Calculated properties

compound	space group	system	theory	remark	result
H-covered 2×2 In<sub>0.5</sub>Ga<sub>0.5</sub>P(001) surface	-	reaction Mg(C5H5)2(g) + H* → MgC5H5* + C5H6(g) (exchange with a surface group; the molecule's C atom bonds to the surface group's H atom, and the rest of the molecule stays on the surface) at a surface P atom, a single H on every dimer, surface cell of 1.28 nm²	rev-vdW-DF2//r²SCAN+rVV10	not checked against measurements; one random arrangement of the alloy	ΔE‡ (from the adsorbed state) 0.64 eV; E<sub>TS</sub> − E(separated reactants) -0.14 eV; reverse barrier from the adsorbed products 0.11 eV; max(E<sub>j</sub> − E<sub>i</sub>) over all states i and later states j of the reaction path, including the desorbed state 0.85 eV
NbSi2	P6222	randomly placed Nb vacancies, 12.2 per 100 lattice sites, or 37% of the Nb sites	DFT-PBEsol	-	crystallographic density D<sub>x</sub> 4.62 g cm⁻³; relative volume difference from the pristine crystal with the same number of sites (uncertain by 0.5 percentage points or more) -4.5 %
diffusion of Te along the Σ9 (221)[1-10] symmetric tilt grain boundary of fcc Ag	-	-	DFT-PBEsol	the same calculation in r2SCAN missed its lab check	E<sub>m</sub> of the Te–vacancy complex on Ag sites, ∥ [1-10] 0.53 eV; E<sub>m</sub> of the Te–vacancy complex on Ag sites, ∥ [11-4] 0.59 eV
a-InGaZnO<sub>4</sub>	-	O atom (bonded to 2 Ga; to 2 Ga and 1 Zn without the defect; 2.98 Å from the defect) at interstitial H (charge -1; as a hydroxyl; nearest metals Zn at 2.6 Å, Ga at 2.7 Å, In at 2.7 Å, Zn at 2.8 Å and Ga at 2.8 Å)	DFT-r2SCAN	not checked against measurements; a learned potential made the glass; metals trap two of the electrons, and in HSE06 such forms are almost never as stable as charge +1; without the cell's charged background, about 0.2 eV higher per unit of positive charge; with the core hole its sign may differ	O 1s binding energy shift in the initial-state approximation, relative to the O mean in the pristine film -0.63 eV; initial-state O 1s core-level binding energy shift relative to the same atom in the defect-free structure -0.65 eV